First-principles data

At the r²SCAN+U level, TlMnInF6 (P-31c, No. 163) shows an effective density of states in the valence band at 300 K of 2e+20 cm^-3, an energy separation to the next valence band of the same spin of 0.02 eV and an energy separation between the spin-up and spin-down valence-band maxima of 1.22 eV. According to r2SCAN, UCm2N4 (Pbam, No. 55) has an average Bader volume of U of 15.1 Å3, a Bader basin volume averaged over Cm sites of 17.6 Å3 and an average Bader volume of N of 13.6 Å3. At the r2SCAN level, FeCoAl12 (Amm2) shows a calculated bandgap of 0.00 eV. According to r2SCAN, Mg3PtAl3Si2 (P-62m, No. 189) has a number of electrons in occupied 5d states per Pt atom of 9.1, a DOS-weighted average of E − EF over occupied Pt 5d states of -4.29 eV, a number of electrons in occupied 3p states per Al atom of 2.5, a DOS-weighted average of E − EF over occupied Al 3p states of -4.09 eV, a number of electrons in occupied 3p states per Si atom of 3.7 and a DOS-weighted average of E − EF over occupied Si 3p states of -2.93 eV. According to r2SCAN, Sc4Zn3Ge (R-3m) has an average Bader volume of Sc of 12.2 Å3, an average Bader volume of Zn of 23.2 Å3 and an average Bader volume of Ge of 28.8 Å3. According to r2SCAN, Zr4AgSi4 (C2/m) has a reflectance at 450 nm of 45 %, a reflectance at 550 nm of 49 %, a reflectance at 633 nm of 49 % and a reflectance at 650 nm of 50 %. At the r2SCAN level, Sr2Cu3O5 (Immm, No. 71) shows an energy separation to the next valence band of the same spin of 0.04 eV. According to r2SCAN, Zn17Ga2 (R-3m, No. 166) has a width of the energy range where the principal components of Re ε differ in sign of 0.00 eV and an average interband contribution to Im(ε) in the 800–2500 nm range of 104. According to r2SCAN, La2CrB10 (Pbam) (remark: metallic, and in good metals electrons carry most of the heat) has a B/G ratio of 1.23, a longitudinal speed of sound of 8.41 km/s, a transverse sound velocity of 5.25 km/s, an average elastic wave velocity vm of 5.79 km/s, a Debye temperature (ΘD) of 778 K and an amorphous limit of the lattice thermal conductivity of 2.1 W/(m K). According to r2SCAN, Mg5Sn2 (Ibam, No. 72) (remark: metallic, and in good metals electrons carry most of the heat) has a B/G ratio of 3.31, a longitudinal speed of sound of 4.20 km/s, a transverse sound velocity of 1.95 km/s, an average elastic wave velocity vm of 2.20 km/s, a Debye temperature (ΘD) of 230 K and an amorphous limit of the lattice thermal conductivity of 0.56 W/(m K). At the r2SCAN level, Sr3Rh4Sb4 (Immm, No. 71) shows a volume of 24.4 Å3/atom. According to r2SCAN, tetragonal Er2Ge2O7 has a density of states effective mass for electrons of 0.44 m_e, an effective density of states at the conduction band edge at 300 K of 7.3e+18 cm^-3, a gap to the next-higher conduction band of 1.11 eV, a mh* of 14 m_e, a valence band DOS mass of 13 m_e and an effective density of states in the valence band at 300 K of 1.2e+21 cm^-3.